## MgAu6In in Amm2
r2SCAN meta-GGA results
elastic constant (C11): 167 GPa
elastic constant (C12): 107 GPa
elastic constant (C13): 109 GPa
elastic constant (C22): 166 GPa
elastic constant (C23): 121 GPa
elastic constant (C33): 154 GPa

## ordered CdSe0.25S0.75 in Pmn21, No. 31
r2SCAN+rVV10 results
elastic constant (C11): 82.0 GPa
elastic constant (C12): 52.9 GPa
elastic constant (C13): 45.8 GPa
elastic constant (C22): 82.0 GPa
elastic constant (C23): 45.9 GPa
elastic constant (C33): 91.4 GPa

## 15R-SiC in R3m
r2SCAN meta-GGA results
elastic constant (C11): 525 GPa
elastic constant (C12): 109 GPa
elastic constant (C13): 51.4 GPa
elastic constant (C33): 575 GPa
elastic constant (C44): 174 GPa
elastic constant (C14): 11.0 GPa

## ordered Mg0.5Zn0.5Se0.5S0.5 in P3m1, No. 156
r2SCAN meta-GGA results
elastic constant (C11): 92.1 GPa
elastic constant (C12): 45.7 GPa
elastic constant (C13): 39.0 GPa
elastic constant (C33): 114 GPa
elastic constant (C44): 19.5 GPa
elastic constant (C14): -0.2 GPa